DFT results

addition VOCl3(g) + BH3(g) → VH(BH2O)Cl3(g) by transition-state theory with Eckart tunneling on ωB97M-V//ωB97X-D3(BJ) (remark: not checked against measurements; one step's saddle wasn't found in DFT; overstated, as the saddle lies below the reactants; may be far slower at low pressure) → log10 of the rate constant in cm³ molecule⁻¹ s⁻¹ (100 °C, high-pressure limit) -13.0, log10 of the rate constant in cm³ molecule⁻¹ s⁻¹ (200 °C, high-pressure limit) -13.1, log10 of the rate constant in cm³ molecule⁻¹ s⁻¹ (300 °C, high-pressure limit) -13.1, log10 of the rate constant in cm³ molecule⁻¹ s⁻¹ (400 °C, high-pressure limit) -13.1
adsorbed AlCl3 on Ru(0001) by RPBE//rev-vdW-DF2 (remark: the same calculation in rev-vdW-DF2 missed its lab check on binding energies; some starts fell apart, so it may be short-lived) → harmonic free energy of adsorption at 10 Pa (200 °C) 0.08 eV, harmonic free energy of adsorption at 10 Pa (300 °C) 0.32 eV, harmonic free energy of adsorption at 10 Pa (400 °C) 0.56 eV
aqueous-phase [In(C6H5O)(H2O)5]2+, octahedral, singlet, ligand bound by 1 phenolic O; ligand, in any protonation state: phenolate by ωB97M-V/SMD//B3LYP-D4 with no outer waters → HOMO energy -8.506 eV, LUMO energy (may be a diffuse state) -0.049 eV, continuum solvation energy -968.4 kJ/mol, dipole moment (about the center of mass) 17.13 D
Zr-doped wurtzite AlN with Zr on 18.8% of cation sites and charge-compensating vacancies on 6.25% of cation sites, fully relaxed, single Al36Zr9N48 SQS by DFT (LDA) → longitudinal sound speed along c at open circuit 8.38 km/s
OsCp2 adsorbed on bare Cu(111), not dissociated, surface concentration 1.14E14 cm-2 by rev-vdW-DF2 (remark: the same calculation in r2SCAN+rVV10 missed its lab check) → adsorption energy (negative if bound) -0.56 eV
a-InGaZnO4 cooled at a rate of 3 × 10¹² K/s, O atom (bonded to 2 In, 1 Ga and 1 Zn at 1.90 to 2.31 Å), defect-free, melt-quenched sample 5 by LAK on r2SCAN geometries (remark: such values missed their lab check; a learned potential made the glass; the sign means little, as η is near 1) → quadrupole coupling C_Q of ¹⁷O 2.82 MHz
freestanding (011)-oriented Hf0.5Zr0.5O2 thin film 8 cation layers thick, cut from the ferroelectric orthorhombic Pca2_1 phase, [001] polar axis, Hf and Zr on alternating atomic planes, H2O adsorbed on both surfaces at 1 per 37 Å² each by r2SCAN+rVV10 (remark: not checked against measurements; it may have no barrier to the lower form; only metastable) → mean cation Bader charge in cation layer 7 (counted from the polarization's positive face) 2.66 e, mean cation Bader charge in cation layer 8 (counted from the polarization's positive face) 2.65 e
reaction TiI* → Ti* + I* on Si/Ti-terminated C54-TiSi2(131) (axes a < b < c) by rev-vdW-DF2 → Ti-I distance in the transition state (breaking bond) 3.93 Å, magnitude of the transition state's imaginary frequency (rigid slab) 21 cm-1, net Bader charge on the adsorbate in the transition state 0.40 e, zero-point correction to the forward barrier 0.00 eV
Si(100)-(2×1), with one H on each dimer atom, surface Si atom (bonded to 3 Si, and to Mg of the adsorbate; 0.1 Å above the adsorbate-free surface's top heavy atom) beside the adsorbed product of the step Si-H* + MgCp2 → Si-Mg(C5H5)* + CpH, coverage 0.85 per nm² by r2SCAN on r2SCAN+rVV10 geometries (remark: the product may have lower forms) → Bader charge of Si (ground state) -0.46 e, Bader charge of Si (with the core hole, counting its charge) -1.53 e
Ti(NH2)F4 + H → Ti(NH2)F3 + HF reaction with all species adsorbed on N/Ti-terminated TiN(100) by rev-vdW-DF2 (remark: this method missed its lab check; a reactant or product has no intact minimum) → activation barrier from the separately adsorbed reactants 1.56 eV
a shorted capacitor of tetragonal (P4mm) BaTiO3 (001) between VO2-ended SrVO3(001) electrodes, 17 cation planes thick, ending in BaO, cubic perovskite SrVO3 strained to fit the film, abrupt single-domain model, planes counted from the interface that the polarization points away from by r2SCAN+rVV10 (remark: not checked against measurements) → out-of-plane polar cation-anion offset in cation plane 7 0.09 Å, out-of-plane polar cation-anion offset in cation plane 8 0.11 Å, out-of-plane polar cation-anion offset in cation plane 9 0.09 Å, out-of-plane polar cation-anion offset in cation plane 10 0.11 Å, out-of-plane polar cation-anion offset in cation plane 11 0.09 Å, out-of-plane polar cation-anion offset in cation plane 12 0.11 Å
[Ni(C7H4O3)(H2O)4] in water, octahedral, triplet, ligand bound by 1 carboxyl O and 1 phenolic O; ligand, in any protonation state: salicylate by ωB97M-V/SMD//B3LYP-D4 with 12 explicit outer waters → total intrinsic atomic orbital charge on the outer waters 0.00 e